First-principles data

formula, system, method, remark, result
"O3 adsorbed on fluorinated monoclinic HfO2(-111), with 18.3 F per nm²", "coverage 0.76 per nm², intact", r2SCAN+rVV10, "the surface is metastable, as it has a lower form", sum of the net atomic Bader charges over the adsorbate 0.02 e; adsorption-induced vacuum level shift -0.37 eV
"H2O2 on the TiN(111) surface passivated by 1 ML of oxygen in the next nitrogen lattice sites, a third of it O-H groups and the rest bare O", "intact molecule, surface coverage 1.08 nm^-2", r2SCAN+rVV10, "an idealized termination; at best metastable, as a reacted form is lower in r2SCAN+rVV10", sum of the net atomic Bader charges over the adsorbate -0.02 e; adsorbate-induced work function change 1.01 eV
"SiPh(OMe)3 adsorbed on Mo(110), with half a layer of O in threefold hollows (2×1)", "intact molecule, surface coverage 0.55 nm^-2", r2SCAN+rVV10, -, sum of the net atomic Bader charges over the adsorbate 0.06 e; adsorbate-induced work function change -1.00 eV
TaCl5 on Ru(0001) with one hcp-hollow O per four surface Ru atoms in a (2×2) arrangement, "intact molecule, surface coverage 0.99 nm^-2", r2SCAN+rVV10, -, sum of the net atomic Bader charges over the adsorbate -0.22 e; adsorbate-induced work function change 0.45 eV
Rh(CH2CHCH2)2(CH2CHCH) on Rh(211), -, rev-vdW-DF2, -, Bader net charge Q_ads -0.42 e; ΔΦ_ads at an area of 1.78 nm² per adsorbate -0.69 eV; largest harmonic frequency of the adsorbed species 3116 cm^-1
"Ti(CH3)Cl2/C54-TiSi2(131) (Si/Ti-terminated, axis convention a < b < c)", -, rev-vdW-DF2, -, Bader net charge Q_ads -0.19 e; ΔΦ_ads at an area of 1.11 nm² per adsorbate 0.13 eV; largest harmonic frequency of the adsorbed species 3043 cm^-1
C2H4 adsorbed on Ir(111) precovered with 9.7 Zn per nm², 1.03 nm² cell, rev-vdW-DF2, -, Bader net charge Q_ads -0.25 e; change in work function due to adsorption -0.03 eV; largest harmonic frequency of the adsorbed species 2986 cm^-1
SiOC(CH3)(CHC(CH3)(O)) adsorption on Si-terminated NiSi2(111), -, rev-vdW-DF2, -, Bader net charge Q_ads -1.19 e; ΔΦ_ads at an area of 1.15 nm² per adsorbate -0.19 eV; largest harmonic frequency of the adsorbed species 3059 cm^-1
"F2/amorphous SiO2 adsorption system, dried surface with strained, exposed silicon and 1.4 free OH per nm²", "intact molecule, surface coverage 0.69 nm^-2", r2SCAN+rVV10, "one small patch, and a learned potential made the glass; the surface is metastable, as it has a lower form; at best metastable, as a reacted form is lower in r2SCAN+rVV10", sum of the net atomic Bader charges over the adsorbate -0.04 e; adsorption-induced vacuum level shift 0.03 eV
atomic hydrogen adsorbed on the clean (111) facet of Au, adsorbate loading of 0.86 per nm², r2SCAN+rVV10, the real surface's reconstruction is left out, sum of the net atomic Bader charges over the adsorbate -0.07 e; adsorbate-induced work function change -0.01 eV; unsigned net spin moment of the adsorbate by Hirshfeld population analysis 0.00 Bohr magnetons
CHF3 on amorphous Al2O3 bearing 7.2 nm⁻² F, "intact molecule, surface coverage 0.90 nm^-2", r2SCAN+rVV10, "one small patch, and a learned potential made the glass; the surface is metastable, as it has a lower form", sum of the net atomic Bader charges over the adsorbate 0.00 e; adsorption-induced vacuum level shift -0.32 eV
"O2 on the Ge(100)-(2×1):H surface, one H on every dimer atom", "intact molecule, surface coverage 0.78 nm^-2", r2SCAN+rVV10, "at best metastable, as a reacted form is lower in r2SCAN+rVV10; a bond of the surface opens", sum of the net atomic Bader charges over the adsorbate -1.31 e; adsorption-induced vacuum level shift 0.21 eV; unsigned net spin moment of the adsorbate by Hirshfeld population analysis 0.00 Bohr magnetons